{"formula": "dimerized Ge(100)-(2×1) with one terminal Ge-H bond per dimer atom", "case": "etch step (*Ge)2(*GeH)GeH + H2(g) → (*Ge)2GeH2 + *GeH2 (H2 breaking the Ge-Ge dimer bond), 1.28 nm² cell", "xc": "r²SCAN+rVV10", "Ge-H distance at the transition state (a bond that the reaction forms, shorter of two) [Å]": 2.22, "Ge-H distance at the transition state (a bond that the reaction forms, longer of two) [Å]": 2.71, "scissile H–H bond length in the transition-state geometry [Å]": 0.78, "scissile Ge–Ge bond length in the transition-state geometry [Å]": 3.86, "lower bound on the imaginary frequency of the transition state [cm⁻¹]": 291}